DFT results

Within r²SCAN, Cd5HgSe2Te4 (C2, no. 5) is found to have a mean Hg–neighbor distance (4 nearest neighbors) of 2.776 Å and a mean Cd–neighbor distance (4 nearest neighbors) of 2.784 Å.